DFT results

aminated m-HfO2(001) with 3.8 bridging NH2/nm² and 3.8 bridging OH/nm², intact adsorbed H2S, surface coverage 0.95 nm⁻²
functional: r2SCAN on r2SCAN+rVV10 geometries
remark: the surface is metastable, as it has a lower form
E_vac(with adsorbate) − E_vac(without adsorbate): -0.05 eV

amorphous SiO2 bearing 4.1 OH groups per square nanometer, adsorbed product of the step O-H* + O-MoCl4* → (O)2MoCl3* + HCl (earlier: MoCl5 binds at O-H and loses Cl as HCl), surface coverage 0.69 nm⁻²
functional: r2SCAN on r2SCAN+rVV10 geometries
remark: one small patch, and a learned potential made the glass; the surface is metastable, as it has a lower form; the product may have lower forms
E_vac(with adsorbate) − E_vac(without adsorbate): 0.12 eV